First-principles data

We ran r2SCAN ΔSCF on r2SCAN+rVV10 geometries on a C atom (in C12H33HfN4; bonded to 3 H and N; C-N 1.48 Å) of reacted Hf(NEtMe)4 (turned into C12H33HfN4 (with H from the slab, on O)) on a-SiO₂ (4.1 OH/nm²) (areal coverage of 0.69 per square nanometer) (remark: not checked against measurements; one small patch, and a learned potential made the glass; the surface is metastable, as it has a lower form; other products may be lower) and found that its core-level shift of C 1s, referenced to C bonded to 3 H and N in isolated Hf(NEtMe)4, mean of 4 such atoms is -0.14 eV, its ground-state (initial-state) contribution to the C 1s binding-energy shift relative to C bonded to 3 H and N in gaseous Hf(NEtMe)4, averaged over 4 such atoms is 0.48 eV and its ΔEFS for C 1s relative to C bonded to 3 H and N in gaseous Hf(NEtMe)4, mean of 4 such atoms is -0.62 eV.
We ran PBEsol ΔSCF on r2SCAN+rVV10 geometries on a C atom (in C8H25N4Sn; bonded to 3 H and N; C-N 1.47 Å; one of 2 alike) of reacted Sn(NMe2)4 (turned into C8H25N4Sn (with H from the slab, on Hf and O)) on HfO₂(1̄11) (monoclinic, hydroxylated, 2.3 terminal OH + 2.3 bridging OH + 2.3 H₂O per nm²) (areal coverage of 0.76 per square nanometer) (remark: not checked against measurements; other products may be lower) and found that its C 1s core-level shift relative to C bonded to 3 H and N in gas-phase Sn(NMe2)4 is -0.22 eV.